DFT results

At the ωB97M-V//r2SCAN+rVV10 level, the reaction O-H* + O-SiMe2(NMe2)* → (O)2SiMe2* + HNMe2 (later ligand exchange; following O-H* + SiMe2(NMe2)2 → O-SiMe2(NMe2)* + HNMe2; the grafted Si is bonded to one O of the surface) on amorphous InGaZnO4 with 6.9 OH per nm² (1.16 nm² cell) (remark: not checked against measurements; may be largely strain; one patch of a glass that a learned potential made; other bonds change too) shows a reaction energy (to the separated products) of 1.17 eV, a reaction energy (to the adsorbed products, before desorption) of 0.79 eV and a desorption energy of the gaseous product of 0.38 eV.
At the ωB97M-V//ωB97X-D3(BJ) level, gaseous MnO⁻ (quintet, anion of: manganese monoxide) shows an electronic energy of the septet relative to the quintet of 0.33 eV.